| Formula | Symmetry | Case | Method | Calculated largest Eg near the Fermi energy [eV] | Calculated HOMO-LUMO energy gap ΔEHL [eV] |
|---|---|---|---|---|---|
| monoclinic Cd₂HgZn₃Te₆ | Pm | neutral V_Te defect (site 6 of 6), 24-atom supercell | r2SCAN | 1.324 | 1.324 |